First-principles data

formula  symmetry  functional  result
tetragonal Na2BeSiO4  I-4  r²SCAN  computed band gap 5.65 eV
Te7O12F4  P1  r²SCAN  electronic dielectric constant 4.27
LuTeCl  P21/m  GGA-PBE  static k value 9.3
WC-type RuB  -  r²SCAN  ΔEf -0.35 eV atom⁻¹